Computed values

Mo1 N4 Ta1 W2 (Amm2, #38) | SCAN | DOS near EF (about ±0.4 eV): 0.409 states/eV per atom
Ge3 Si2 Sn1 (P3m1, #156), neutral missing tin atom, pure-element reservoirs, 24-atom supercell | PET-OMat-S (machine-learned potential) | defect formation enthalpy ΔHf: 1.58 eV